Simulation summary

the gas-phase protolysis Ru(C2H5)Cp(CO)2 + CH3OH → Ru(CH3O)Cp(CO)2 + C2H6 was studied in PW6B95-D3(BJ)//ωB97X-D3(BJ) (remark: the same calculation in ωB97M-V missed its lab check on activation energies), where its activation enthalpy at 298 K (from separated reactants, singlet path) equals 204.5 kJ/mol.
the gas-phase EI fragmentation pathway WF3Cl2 + e⁻ → WF2Cl2 + F⁺ + 2e⁻ was studied in PBE0-D3(BJ)//ωB97X-D3(BJ) (remark: not checked against measurements), where its thermochemical threshold energy at 0 K equals 22.16 eV.
Within PBE0-D3(BJ) on r2SCAN+rVV10 geometries, the reaction P=O + HF → P(F)-OH of one molecule with one P=O bond in phosphosilicate glass (PSG) with P:Si = 1:8 (Si32P4O74 model) (at one 1.46 Å bond picked as typical, with the attacked P bonded to 4 O, and the double bond's O to 1 P) (remark: the same calculation in r2SCAN+rVV10 missed its lab check on reaction energies; the glass is a bond-switching model) is found to have a reaction energy (from the free gas and the empty glass, negative if favourable) of 0.04 eV.
a single Ru adatom at an A step (with a square microfacet), with Zn in every third site of its edge, of Ru(0001) was studied in transition-state theory on r2SCAN+rVV10 with PBEsol's prefactor (remark: this method missed its lab check on barriers; the adatom is metastable, as it's lower once it enters or rearranges the surface; the slab's magnetism may be an artefact; the added element's arrangement is assumed; the prefactor is assumed, and may be tenfold off), where its rate per path of descending the step by exchange (25 °C) equals 98000 s⁻¹, its rate per path of descending the step by exchange (100 °C) equals 3.2e+06 s⁻¹, its rate per path of descending the step by exchange (250 °C) equals 1.7e+08 s⁻¹ and its rate per path of descending the step by exchange (400 °C) equals 1.5e+09 s⁻¹.
Within r2SCAN+rVV10, perovskite CaTiO3 with 2 Ta for Ti and 1 Ca vacancy in 8 formula units (lowest arrangement found, stress-free, space group P1) (remark: not checked against measurements) is found to have a mean bond length of Ca of 2.465 Å, a shortest bond of Ca of 2.322 Å, an effective coordination number of Ca of 7.7, a largest displacement of Ca from its ideal site of 0.36 Å, a mean bond length of Ta of 1.976 Å and a shortest bond of Ta of 1.909 Å.
Within r²SCAN, C substituting for O in rutile SnO2 (space group P4_2/mnm) (charge state +4) (remark: such values missed their lab check; metastable, as the same atoms form a lower defect; a lower, rearranged state exists) is found to have an initial-state O 1s binding-energy shift from the perfect crystal (one atom 2.9 Å from the defect's centre) of 1.98 eV, an initial-state O 1s binding-energy shift from the perfect crystal (one atom 3.3 Å from the defect's centre) of 1.48 eV, an initial-state O 1s binding-energy shift from the perfect crystal (one atom 3.5 Å from the defect's centre) of 1.53 eV, an initial-state O 1s binding-energy shift from the perfect crystal (one atom 3.7 Å from the defect's centre) of 1.35 eV and an initial-state O 1s binding-energy shift from the perfect crystal (one atom 4.2 Å from the defect's centre) of 1.74 eV.
Rh(cyclo[CCH2CH2CHCHCH2CH2CH])Cp adsorbed on Rh(211) was studied in RPBE//rev-vdW-DF2 (remark: the same calculation in rev-vdW-DF2 missed its lab check; some starts fell apart, so it may be short-lived), where its formation energy (against Rh(s), CH4(g) and H2(g)) equals 14.64 eV.
The etch step (*O)3SiCl + HF(g) + H2O(g) → (*O)3SiF + HCl(g) + H2O(g) (HF replacing Cl, with H2O as the proton's relay) on single-silanol-terminated (101) surface of α-cristobalite SiO2 with a hydroxyl density of 4.9 nm⁻² (in-plane cell area of 1.63 nm²) was studied in transition-state theory on HSE06-D3(BJ)//r2SCAN+rVV10 with a CCSD(T) cluster correction (remark: r2SCAN+rVV10 missed its lab check on barriers), where its log10 of the rate constant of crossing the barrier in s⁻¹ (from the adsorbed state, 25 °C) equals -8.9, its log10 of the rate constant of crossing the barrier in s⁻¹ (from the adsorbed state, 250 °C) equals -0.3 and its log10 of the rate constant of crossing the barrier in s⁻¹ (from the adsorbed state, 600 °C) equals 4.2.